First-principles data

| Formula | Symmetry | Case | Theory | Remark | Result |
|---|---|---|---|---|---|
| Pd13Si2(100) surface | No. 2 | 9.7-Å-thick slab | vdW-DF2 | doubtful: it includes the strain energy of another functional's geometry | surface energy 1.05 J/m2 |
| Cd4HgS3Te2(010) surface | No. 8 | 4.3-Å-thick slab | HISS | - | ionization energy 6.42 eV |
| RhIrB2O6 | No. 148 | Pb substituting for Ir (Pb_{Ir}), 1 out of 4 | MS0 | doubtful: it includes the strain energy of another functional's geometry | substitution energy -0.15 eV |
| Pd5Zn2Si(100) surface | No. 55 | 10.7-Å-thick slab | HSE12s | doubtful: it includes the strain energy of another functional's geometry | surface energy 1.30 J/m2 |
| TaRhCu4 | No. 216 | neutral Rh vacancy (V_{Rh}), relative to the pure elements, supercell of 24 atoms | HSE06 | doubtful: it includes the strain energy of another functional's geometry | defect formation energy 4.07 eV |
| TiNbWRu | No. 47 | - | mBEEF | - | density of states within about 0.4 eV of the Fermi level 0.605 states/eV per atom |
| Zr2Ta2WC5 | C2/m | neutral Zr vacancy, 30-atom cell, from the pure elements | vdW-DF3-opt1 | doubtful: it includes the strain energy of another functional's geometry | defect formation energy 5.89 eV |
| CdAl4As4Se | No. 160 | Ge substituting for As (Ge_{As}) (site 1 of 4), 1 out of 16 | r2SCAN | doubtful: the moment doesn't fit the electron count, so bands are partly filled on this k-mesh | calculated widest gap near the Fermi level 1.229 eV; calculated gap between filled and empty levels 0.000 eV |
| orthorhombic lanthanum scandate | No. 62 | - | OFR2 | doubtful: it includes the strain energy of another functional's geometry | energy of formation -3.68 eV/atom |
| Nb2W3Mo4(11-20) surface | No. 164 | 4.5-Å-thick slab | r²SCAN+SOC | - | work function 4.40 eV |
| UIr3B2 | P6/mmm | Fe substituting for Ir, 1 in 18 | v2-sregTM | - | density of states within about 0.4 eV of the Fermi level 0.753 states/eV per atom; spin polarisation near the Fermi level 49.23 %; net spin moment of the cell 12.78 μB; largest spin moment on one atom 2.097 μB |
| In3GaSb4Se4Te8 | No. 6 | - | r²SCAN+D3(BJ) | - | energy of formation -0.29 eV/atom |
| FeB-type titanium monoboride | - | - | r2SCAN | - | density of states within about 0.4 eV of the Fermi level 0.491 states/eV per atom |
| Mg2CdS2Se | No. 36 | - | r2SCAN | - | energy of formation -1.33 eV/atom |
| CaYAgS3 | P21/m | (010) surface, 7.8 Å film | r²SCAN+SOC | - | ionization energy 5.40 eV |
| MgScCo4B4 | No. 123 | Ag substituting for Mg (Ag_{Mg}), 1 out of 4 | r2SCAN | - | substitution energy 1.45 eV |